Simulation summary

At the r2SCAN meta-GGA level, chalcopyrite CdSiAs<sub>2</sub> in I-42d shows a formation energy per atom of -0.20 eV/atom. As measured, it has a formation enthalpy of -74.5 kJ/mol, or -0.193 eV/atom. At the r²SCAN+D4 level, Fr<sub>5</sub>SbTe<sub>4</sub> in P1 shows a formation energy per atom of -0.91 eV/atom. According to r2SCAN meta-GGA, PdAuBe<sub>2</sub> in Fm-3m has a formation energy per atom of -0.34 eV/atom. At the r2SCAN meta-GGA level, La<sub>5</sub>Th<sub>3</sub>Ge<sub>6</sub> in R3 shows a formation energy per atom of -0.87 eV/atom. At the r2SCAN meta-GGA level, Ni<sub>8</sub>Ir<sub>2</sub>Zn<sub>8</sub>PbTe<sub>2</sub> in I4/mmm shows a formation energy per atom of -0.18 eV/atom. At the r2SCAN meta-GGA level, Sc2HfN3 in P-3m1 shows a formation energy per atom of -2.15 eV/atom. According to r²SCAN+rVV10, NiW<sub>5</sub>Mo<sub>2</sub>S<sub>14</sub> in P1 has a formation energy per atom of -0.87 eV/atom. At the r²SCAN+rVV10 level, NaZn<sub>3</sub>GaS<sub>5</sub> in P2<sub>1</sub>2<sub>1</sub>2<sub>1</sub> shows a formation energy per atom of -0.99 eV/atom. According to r²SCAN+rVV10, PtSbTe in P2<sub>1</sub>3 has a formation energy per atom of -0.43 eV/atom. According to r2SCAN meta-GGA, LiV<sub>7</sub>O<sub>16</sub> in P2<sub>1</sub>/m has a formation energy per atom of -2.56 eV/atom. According to r2SCAN meta-GGA, Tl<sub>4</sub>V<sub>2</sub>O<sub>7</sub> in P-3m1 has a formation energy per atom of -1.88 eV/atom. According to r2SCAN meta-GGA, Cs<sub>2</sub>NaGdHF<sub>5</sub> in P3m1 has a formation energy per atom of -3.02 eV/atom. At the r2SCAN meta-GGA level, Rb<sub>2</sub>Ti<sub>2</sub>O<sub>5</sub> in C2/m shows a formation energy per atom of -2.87 eV/atom. At the r2SCAN meta-GGA level, BeInAl<sub>2</sub>AsTeSe<sub>3</sub> in P1 shows a formation energy per atom of -0.74 eV/atom. At the r²SCAN+rVV10 level, SiH in P-3m1 shows a formation energy per atom of 0.05 eV/atom. At the r2SCAN meta-GGA level, YB<sub>3</sub>O<sub>6</sub> in C2 shows a formation energy per atom of -2.93 eV/atom. At the r2SCAN meta-GGA level, NaTaSiO<sub>5</sub> in C2/c shows a formation energy per atom of -2.96 eV/atom. According to r²SCAN+U, CaVO<sub>2</sub> in R-3m has a formation energy per atom of -2.71 eV/atom. According to r²SCAN+rVV10, ZnGa<sub>2</sub>SnAs<sub>2</sub>P<sub>2</sub> in C2 has a formation energy per atom of -0.35 eV/atom. At the r2SCAN meta-GGA level, CaCo<sub>2</sub>B<sub>2</sub> in Fddd shows a formation energy per atom of -0.31 eV/atom. According to r2SCAN meta-GGA, LuTa3ReOs3 in R-3m has a formation energy per atom of -0.38 eV/atom. According to GGA-PBEsol, NbMoN<sub>3</sub> in Cmcm has a formation energy per atom of -0.63 eV/atom. At the HSEsol level, Mg<sub>2</sub>IrH<sub>5</sub> in P4/nmm shows a formation energy per atom of -0.50 eV/atom. At the r2SCAN meta-GGA level, CdZnPBr in Pna2<sub>1</sub> shows a formation energy per atom of -0.53 eV/atom. According to r²SCAN+rVV10, Al<sub>4</sub>SiS<sub>8</sub> in F-43m has a formation energy per atom of -1.05 eV/atom. According to GGA-PBEsol, V<sub>5</sub>HTe<sub>4</sub> in I4/m has a formation energy per atom of -0.34 eV/atom. According to r²SCAN+rVV10, CsHf4ON5 in R-3m has a formation energy per atom of -2.02 eV/atom. At the r2SCAN meta-GGA level, LiHf<sub>6</sub>Zr<sub>10</sub>O<sub>29</sub>N in P1 shows a formation energy per atom of -3.50 eV/atom. At the HSE06 hybrid DFT level, MgPH in Pnma shows a formation energy per atom of -0.38 eV/atom. According to r2SCAN meta-GGA, Ni<sub>2</sub>Si in P-62m has a formation energy per atom of -0.53 eV/atom. In experiments on Ni2Si (δ, orthorhombic, Pnma), the formation enthalpy is -33.6 kcal/mol, or -0.486 eV/atom. According to GGA-PBEsol, TiV4W8Hg2 in C2/m has a formation energy per atom of -0.07 eV/atom. At the r²SCAN+rVV10 level, Ti<sub>2</sub>Nb<sub>4</sub>Cd<sub>4</sub>Al<sub>2</sub>C<sub>3</sub> in P-3m1 shows a formation energy per atom of -0.50 eV/atom.